Calculated properties

| Crystal | Symmetry | System | Theory | Remark | Result |
|---|---|---|---|---|---|
| 2H-AlN | - | Be(Al)-V(N), in its lowest form at each charge | DD-r2SCAN | not checked against measurements | trace of the relaxation volume tensor for q = +2, E_F at the VBM 3.1 Å^3; relaxation volume in charge state +2 with the Fermi level at the conduction band minimum 17.1 Å^3; linear strain dependence of the formation energy under in-plane biaxial tension on (001), defect charge +2, Fermi level pinned at the valence band edge 75 meV/%; lowest slope of formation energy vs. tensile strain among defect orientations, uniaxial stress along [100], charge +2, Fermi level at the valence band maximum 15 meV/%; formation energy change per unit tensile strain under [100] uniaxial stress, highest value over orientations, q = +2, E_F at the valence band maximum 50 meV/% |
| monoclinic HfO₂ | P2₁/c | Sr(Hf)-Cuᵢ, in its lowest form at each charge | HSE06 | not checked against measurements | trace of the relaxation volume tensor for q = +1, E_F at the VBM 20.0 Å^3; relaxation volume in charge state +1 with the Fermi level at the conduction band minimum 20.1 Å^3; linear strain dependence of the formation energy under in-plane biaxial tension on (001), defect charge +1, Fermi level pinned at the valence band edge -392 meV/%; rate of change of formation energy with axial tensile strain, stress applied along [100] only, charge +1, electron chemical potential at the valence band maximum -193 meV/% |